First-principles data

LDA gives CdZn5S3Te3 (P3m1) a computed Eg of 0.0 eV.
LDA gives TaZrC (P3m1) a computed Eg of 0.0 eV.
HSE06 gives Cs5CuO2Te (P4/mmm) (under 1.5 GPa) a computed Eg of 2.0 eV.
evGW0@PBEsol gives NaK3TiS4 (P-43m) (on the lattice of NaAg3TiS4) a computed Eg of 3.8 eV.
WC gives AuMgCuZn (F-43m) a computed Eg of 0.0 eV.
HSE06+D3(BJ) gives Sb3InSe2S2Te2 (Cm) (on the lattice of Sb3GaSe2S2Te2) a computed Eg of 0.9 eV.
r2SCAN gives Li2ScBiTe4 (P2/m) a computed Eg of 1.4 eV.
HSE06 predicts that Sr3CuAg2As3 (R32) (-3% (10-10) biaxial strain, out-of-plane dimension fixed) has a computed Eg of 0.0 eV.